Simulation summary

monoclinic LiYW₂O₈ (lithium yttrium tungstate) (P2/c, monoclinic) was studied in DFT-HSE06, where its calculated smallest direct band-gap energy Eg,dir equals 5.23 eV.
tetragonal KBeAs (P4/nmm, tetragonal) was studied in DFT-HSE06, where its calculated smallest direct band-gap energy Eg,dir equals 1.65 eV, its density ρ equals 3.16 g/cm³ and its decomposition energy (negative if stable) equals 77 meV atom⁻¹.